DFT results

Task: estimate the harmonic transition-state theory on RPBE//rev-vdW-DF2 result for scission of SiH3CH3* into CH3* and SiH3* on Si-terminated WSi2 (112) in its tetragonal form, precovered with 14.5 silicon atoms per nm² (1.24 nm² cell) (remark: the surface itself rearranges; an adsorbed state may be short-lived; the layer rearranges into a lower form than its reference; the search may have missed a lower arrangement of the layer).
Answer: log10(k_rev/s⁻¹) at 300 °C, per site at unit coverages -15.6

Task: estimate the harmonic transition-state theory on r2SCAN+rVV10//rev-vdW-DF2 result for HCl* dissociation to Cl* + H* on Cl-precovered (5.6 nm⁻²) Al-terminated RuAl(100) (1.07 nm² cell) (remark: the same calculation in rev-vdW-DF2 missed its lab check on clean surfaces' barriers; the search may have missed a lower arrangement of the layer).
Answer: log10(k_rev/s⁻¹) at 300 °C, per site at unit coverages -0.3

Q: What does harmonic transition-state theory on r2SCAN+rVV10//rev-vdW-DF2 give for SiI3* → SiI2* + I* on Co/Si-terminated CoSi2(110) (remark: the same calculation in rev-vdW-DF2 missed its lab check on barriers; an adsorbate has partly split; no saddle, as the path falls straight to the products)?
A: The log10(k_rev/s⁻¹) at 300 °C, per site at unit coverages is 8.8.

Task: estimate the harmonic transition-state theory on rev-vdW-DF2 result for the decomposition of surface-bound O3 to surface-bound O2 and O on Ru(0001) with 2.0 coadsorbed CH2CHCHCH2 per nm² (1.02 nm² cell) (remark: this method missed its lab check on clean surfaces' barriers; an adsorbed state may be short-lived; no saddle, as the path falls straight to the products; may be too fast, as any rise to the separated fragments isn't counted; a reactant or product has no intact minimum; further bonds break past the saddle).
Answer: log10(k_rev/s⁻¹) at 300 °C, per site at unit coverages -12.3

Q: What does harmonic transition-state theory on RPBE//rev-vdW-DF2 give for the reaction Si3H8* → SiH3SiHSiH3* + H* on Si-terminated Mo3Si(110) precovered with 8.9 Si per nm² (1.35 nm² cell) (remark: the barrier may be too low, as DFT didn't follow the whole path)?
A: The log10(k_rev/s⁻¹) at 300 °C, per site at unit coverages is -1.9 and the common logarithm of the reaction probability per molecule striking the surface from the gas at 300 °C is -12.8.

Q: What does harmonic transition-state theory on rev-vdW-DF2 give for the reaction RhCl(PF3)2* + Al* → Rh(PF3)2* + AlCl* on the Rh(211) surface (remark: this method missed its lab check on barriers; the barrier may be far too high, as the path may not begin at the reactant's lowest pose; the path may not begin at the reactant's pose; further bonds break past the saddle)?
A: The log10(k_rev/s⁻¹) at 300 °C, per site at unit coverages is 1.2.

Task: estimate the harmonic transition-state theory on optB88-vdW//rev-vdW-DF2 result for the loss of one H atom from adsorbed CH3CH2I to the Mo(110) surface, leaving CH2CH2I* and H*, at a fluorine precoverage of 10.7 atoms per nm² (1.12 nm² cell) (remark: the same calculation in rev-vdW-DF2 missed its lab check on clean surfaces' barriers; the layer rearranges into a higher form than its reference, and a lower one may exist; an adsorbed state may be short-lived; the layer has a lower arrangement that the search missed; the barrier may be too high, as the path starts above the reactants' lowest state).
Answer: log10(k_rev/s⁻¹) at 300 °C, per site at unit coverages 4.4

Q: What does harmonic transition-state theory on rev-vdW-DF2 give for bond scission SiH2Cl2* → SiH2Cl* + Cl* on Ni/Si-terminated NiSi(111) bearing 1.9 coadsorbed dimethylaminopropoxide (dmap) per nm² (1.54 nm² cell, dmap: 1-dimethylamino-2-propoxide) (remark: this method missed its lab check on clean surfaces' barriers; the layer has a lower arrangement that the search missed; the barrier may be too high, as the path starts above the reactants' lowest state; only an estimate, as no saddle converged)?
A: The log10(k_rev/s⁻¹) at 300 °C, per site at unit coverages is -3.7 and the log10 of the probability of reaction per impinging gas molecule at 300 °C, provided the layer does not block it is -5.7.